Calculated properties

Q: What does ωB97M-V//r²SCAN+rVV10 give for the reaction ZnBr* + F* → Zn vacancy + ZnFBr(g) at a top Zn atom (originally bonded to 5 F) on ZnF2(110) (1.65 nm² cell) (remark: not checked against measurements)?
A: The energy cost of releasing the etch product from the surface into the gas phase is 3.44 eV.

Task: estimate the harmonic transition-state theory on rev-vdW-DF2 result for the reaction CH2CO* → CH2C* + O* on Ru(10-11) (remark: this method missed its lab check on barriers).
Answer: log10 of the forward rate constant in s⁻¹ at 200 °C 5.1, log10 of the forward rate constant in s⁻¹ at 300 °C 6.6, log10 of the forward rate constant in s⁻¹ at 400 °C 7.6, log10(k<sub>rev</sub>/s⁻¹) at 300 °C, per site at unit coverages -1.8 and log10 of the reactive uptake coefficient per gas-surface collision at T = 300 °C 0.0

Q: What does transition-state theory on optB88-vdW//r²SCAN+rVV10 give for the reaction N-H* + Hf(OiPr)4 → N-Hf(OiPr)3* + iPrOH (Hf(OiPr)4 = tetraisopropoxohafnium) on amorphous Si3N4 with 4.3 NH2 and 4.3 NH per nm² (2.33 nm² cell, gas at 10 Pa) (remark: r2SCAN+rVV10 missed its lab check on sticking probabilities; its edge-sharing tetrahedra may be unusually reactive; one patch of a glass that a learned potential made; the slab has a lower form)?
A: The log₁₀ of the net reaction rate per surface site (s⁻¹) at 150 °C, side reactions ignored is 3.1, the log₁₀ of the net reaction rate per surface site (s⁻¹) at 250 °C, side reactions ignored is 4.0, the log₁₀ of the net reaction rate per surface site (s⁻¹) at 350 °C, side reactions ignored is 3.8 and the log₁₀ of the net reaction rate per surface site (s⁻¹) at 450 °C, side reactions ignored is 2.8.

Q: What does transition-state theory on rev-vdW-DF2//r²SCAN+rVV10 give for the reaction Ru(EtCp)2 → C14H17Ru* + H* (by C-H scission, and then H2O leaves to the gas; Ru(EtCp)2 = bis(ethylcyclopentadienyl)ruthenium) at a full inhibitor layer of (dimethylamino)trimethylsilane (bound by SiMe3(NMe2) + H* → SiC3H9* + C2H7N; 2.8 per nm²) on OH-covered Cu<sub>2</sub>O(100) (5.6 bridging OH per nm²), a model for native Cu oxide (10 Pa gas pressure, 1.43 nm² cell) (remark: not checked against measurements; a higher saddle may lie on the way; a surface atom is drawn up, over an unknown barrier; an unconfirmed saddle; with estimated vibrations)?
A: The activation energy of the reaction from the adsorbed state, from the local Arrhenius slope at 250 °C is 2.85 eV, the log10 k<sub>fwd</sub> (k<sub>fwd</sub> in s⁻¹, adsorbed reactant) at 250 °C is -13.4, the log10 of the backward rate constant (s⁻¹) at 250 °C is 8.7 and the log10 of the reaction probability per impingement at T = 250 °C is -30.0.

Q: What does r²SCAN give for a free-standing (001) slab, 0.64 nm thick, of Si<sub>2</sub>Ti (Fddd) (a shortest and c longest, 3 atomic planes, 5.1 ordered F adatoms per nm² on the top side, I ∥ [100] at 300 K) (remark: not checked against measurements; magnetic here, unlike the bulk, perhaps spuriously; functionals differ widely on its moments)?
A: The ballistic conductance per unit width for a Fermi level shift of -0.2 eV is 2.92 G₀/nm, the ballistic conductance per unit width for a Fermi level shift of -0.1 eV is 2.61 G₀/nm, the ballistic conductance per unit width for a Fermi level shift of +0.1 eV is 4.09 G₀/nm and the ballistic conductance per unit width for a Fermi level shift of +0.2 eV is 4.64 G₀/nm.

Task: estimate the ωB97M-V/SMD//B3LYP-D4 result for the second transition state in the aqueous cleavage of the Si-O bond of Si(CH(CH3)2)(OH)2-OSiH3 (a cluster model of a low-k film or a silane's monolayer) by water (3 further explicit waters, in pure water, associative path; at this point: Si-O breaks and H transfer).
Answer: Wiberg bond order (WBO) of the silicon–oxygen bond to the leaving group 0.42, partial charge on the central Si from IAO population analysis 1.76 e and leaving O atom charge (IAO) -0.95 e

Q: What does DD-r²SCAN give for Zr on Si's site in α-quartz SiO2 (P3221) (in its lowest form at each charge) (remark: not checked against measurements)?
A: The algebraically smallest eigenvalue of P<sub>ij</sub>, the elastic dipole tensor, in the 0 charge state (positive if the crystal expands) is -0.1 eV, the intermediate eigenvalue of the elastic dipole tensor in charge state 0 (positive for lattice expansion) is 5.0 eV and the largest principal value of the elastic dipole tensor in charge state 0 (positive for lattice expansion) is 10.7 eV.

Task: estimate the rev-vdW-DF2 result for the step Al(Me-amd)Cl<sub>2</sub>_ads → Al(Me-amd)Cl_ads + Cl_ads over Al/Co-terminated CoAl(110) (Me-amd: N,N'-dimethylacetamidinate) (remark: this method missed its lab check; close to its periodic image, so may depend on the cell's size).
Answer: activation energy (E<sub>a</sub>) relative to the adsorbed reactant state 0.21 eV and transition-state energy relative to the gas-phase reactant -1.81 eV

Q: What does r²SCAN give for Zr replacing W at the peak of the γ-surface path for a 1/2[11-1] displacement on (112) in W (Im-3m) (remark: not checked against measurements)?
A: The segregation energy at the site closest to the fault plane (negative = bound) is -0.393 eV.

Task: estimate the r²SCAN+rVV10//rev-vdW-DF2 result for the reaction MoH2Cp2* → MoH2(cyclo[CCHCHCHCH])(Cp)* + H* on Mo(110) precovered with 11.4 H per nm² (1.75 nm² cell) (remark: the same calculation in rev-vdW-DF2 missed its lab check on clean surfaces' barriers; the barrier may be far too high, as the path may not begin at the reactant's lowest pose; the clean surface's value is doubtful).
Answer: transition-state destabilisation relative to the clean surface, both energies referenced to the gas (positive = less stable) 1.29 eV

Task: estimate the r²SCAN result for an interstitial Zn atom in OSG (SiCOH) with two methyl groups per three Si atoms (total charge +2, E<sub>F</sub> halfway between the band edges, sample mean over cells with the metal at each cell's lowest-energy site) (remark: not checked against measurements; the glass is a bond-switching model).
Answer: dissolution energy relative to bulk Zn 3.56 eV and dissolution energy with respect to a free Zn atom 2.09 eV

Q: What does RPBE//rev-vdW-DF2 give for the reaction RhCl(CO)* → RhCl* + CO* on Rh(211) (remark: this method puts whole depositions too far uphill)?
A: The reaction energy at infinite separation of the adsorbed species is -0.23 eV.

Task: estimate the PBEsol result for Sr<sub>3</sub>Ti<sub>2</sub>O<sub>7</sub>:La,Na (RP structure, 2 La_Sr and 2 Na_Sr per 2 f.u.) (lowest arrangement found, stress-free, space group Cc, the ideal Ruddlesden-Popper cell's axes a ≤ b, single domain at 0 K and fixed strain) (remark: the same calculation in r2SCAN+rVV10 missed its lab check; a very soft mode makes the permittivity uncertain along one axis; the cell is polar, so this may be a frozen ferroelectric's response).
Answer: lowest principal static dielectric constant 18.0, middle principal value of the diagonalised static permittivity tensor 79.7 and largest principal static dielectric constant 97.0

Q: What does r²SCAN+rVV10 + harmonic transition-state theory on rescaled rev-vdW-DF2 geometries and vibrations give for boron ingress at the (110) face of tantalum (1.6 B atoms/nm², from the lowest-energy site within 2.15 Å below the surface to the lowest-energy site at a depth of 2.15–4.3 Å) (remark: not checked against measurements)?
A: The log₁₀ k (T = 200 °C, k in s⁻¹) is -4.1, the log₁₀ k (T = 300 °C, k in s⁻¹) is -1.1 and the log₁₀ k (T = 400 °C, k in s⁻¹) is 1.1.

Task: estimate the r²SCAN with semicore states result for an O atom (bonded to 3 In at 2.02 to 2.14 Å) in amorphous indium gallium zinc oxide with an atomic ratio of In:Ga:Zn = 2:1:1 (undefected host, quenched structure no. 2) (remark: such values missed their lab check; a learned potential made the glass; the sign means little, as η is near 1).
Answer: C_Q (e²qQ/h) of ¹⁷O 5.42 MHz

Task: estimate the HSE06 result for P incorporated on the N sublattice complexed with a N-site vacancy in hexagonal GaN (charge 0, spin 1/2, about Cs symmetry, nucleus: Ga with 2 N at 1.96 Å, 1 P at 2.26 Å and 1 Ga at 2.65 Å, 3.15 Å from the atom with the most spin).
Answer: ⁶⁹Ga quadrupolar coupling constant C<sub>Q</sub> 14.6 MHz, η<sub>EFG</sub> 0.03, local spin population from Voronoi analysis 0.142 electrons, N<sub>s</sub>↑ − N<sub>s</sub>↓ in the atom's PAW sphere 0.050 electrons, site-projected net spin of p character (PAW sphere) 0.049 electrons and d contribution to the site's PAW-sphere spin magnetisation 0.007 electrons